Calculated properties

When MgZnO2 in I41/amd (temperature: 300, bands: hse06, carriers: holes, doping: 19) is calculated with derived from HSE06 and from r²SCAN's bands fitted to HSE06's (with spin-orbit coupling), the computed SOC-corrected band gap is 3.75 eV. Measurements on Mg0.5Zn0.5O (alloy) find a band gap of 4.5 eV (film).
We ran DFT-r2SCAN on monoclinic MgCd(SCN)4 in No. 4 and found that its formation energy is -0.08 eV atom⁻¹.
We ran a symmetry test for piezoelectricity on monoclinic BeSnF4 in No. 11 and found that its magnitude of d33 along [001] is 0.0 pC/N, its maximum electromechanical coupling coefficient k_t² is 0.0 %, its piezoelectric charge coefficient d33 along the direction of its maximum is 0.0 pC/N, its maximum longitudinal piezoelectric stress coefficient is 0.00 C/m2, its maximum effective transverse piezoelectric coefficient e31,f is 0.00 C/m2 and its g33,max is 0 mV m/N.
We ran DFT-HSE06 on trigonal Al2CF2 in No. 156 and found that its computed Eg (direct) is 1.84 eV.